| Formula | Case | Method | Remark | Result |
|---|---|---|---|---|
| amorphous Ta2O5 with 4.7 OH per nm² | etch step *Ta + *OH + HF(g) → *Ta-F + H2O(g) (HF turning OH into H2O), at a site with one Ta that starts bonded to O at 1.90, O at 1.90, O at 1.90, O at 2.04, O at 2.09 and O at 2.10 Å, 1.27 nm² cell | r2SCAN+rVV10 | one patch of a glass that a learned potential made; the saddle covers only a later part of the step; the surface is metastable, as it has a lower form | ZPE correction to E$_{TS}$ (referenced to the separated reactants) 0.07 eV |
| amorphous phase of GeSe$_2$ | reaction Ge-Se + HCl → Ge-Cl + H-Se of one molecule with one Ge-Se bond, for cleavage of one 2.44 Å bond selected for a low transition-state energy, where the attacked Ge has 2 Se neighbors and the departing Se has 2 Ge neighbors, with an Ge–Se–Ge angle of 94° | r2SCAN+rVV10 | a learned potential made the glass; the attacked bond doesn't fully break | ZPE of the transition state minus that of the free gas and the empty glass -0.04 eV; ZPE correction to ΔE$_{rxn}$ (relative to the separated gas molecule and glass) 0.04 eV |
| amorphous phase of As$_2$Se$_3$ | reaction As-Se + HF → As-F + H-Se of one molecule with one As-Se bond, a single typical 2.41 Å bond between the attacked As (bound to 3 Se) and the leaving Se (bound to 2 As, bond angle 94°) | r2SCAN+rVV10 | a learned potential made the glass; the highest of 2 saddles | ZPE of the transition state minus that of the free gas and the empty glass -0.02 eV |
| bare θ-TaN(0001), ending in Ta | etch step NF3(g) → 2 F (each on 3 Ta) + NF (on 3 Ta) (NF3 breaking its N-F bond), 0.89 nm² cell | r2SCAN+rVV10 | its electronic state is in doubt; the surface is metastable, as it has a lower form | ZPE(TS) − ZPE(separated reactants) -0.04 eV; zero-point vibrational energy correction to the adsorption energy before reaction -0.01 eV; ZPVE correction to ΔE$_{rxn}$ (product relative to separated reactants) 0.00 eV |
| amorphous phase of Hf$_2$Si$_2$O$_5$N$_2$ | reaction Si-N + HBr → Si-Br + H-N of one molecule with one Si-N bond, single site selected for low E$_{TS}$, d(Si–N) = 1.78 Å, attacked Si bonded to 2 O + 2 N, leaving N to 1 Si + 3 Hf at θ = 98°, 112°, 136° from this bond | r2SCAN+rVV10 | a learned potential made the glass; other bonds change too; the highest of 2 saddles; rough, as the saddle's unstable mode wasn't resolved; a higher saddle may lie on the way | ZPE of the transition state minus that of the free gas and the empty glass 0.12 eV |
| amorphous phase of Ta$_3$N$_5$ | reaction Ta-N + CH3OH → Ta-OCH3 + H-N of one molecule with one Ta-N bond, single 1.98 Å bond picked for low TS energy, attacked Ta 5-fold coordinated by N, leaving N 3-fold coordinated by Ta with its other bonds at 95° and 159° to this one | r2SCAN+rVV10 | a learned potential made the glass; other bonds change too; the attacked bond doesn't fully break | ZPE of the transition state minus that of the free gas and the empty glass 0.00 eV |
| Ge(100)-(2×1):H with one H on each dimer atom | etch step (*Ge)GeBr3 + Br(g) → *Ge• + GeBr4(g) (Br• breaking the last Ge-Ge back bond; once the site has reacted with 2 HBr), surface unit cell of 1.28 nm² | r2SCAN+rVV10 | its electronic state is in doubt; without the halogen atom's spin-orbit coupling | ZPE(TS) − ZPE(separated reactants) 0.00 eV |
| hydrogenated amorphous silicon carbonitride (SiCN:H) with 21% H (modelled as Si46N32C26H28) | reaction Si-C + H2 → Si-H + H-C of one molecule with one Si-C bond, at one 1.9 Å bond picked for a low product, with the attacked Si bonded to 2 N and 2 C, and the leaving C to 3 Si at angles of 110° and 117° to the bond | r2SCAN+rVV10 | the glass is a bond-switching model; other bonds change too; this glass's gap and easiest reactions may be those of defects | ZPE of the transition state minus that of the free gas and the empty glass 0.15 eV; ZPE correction to ΔE$_{rxn}$ (relative to the separated gas molecule and glass) 0.32 eV |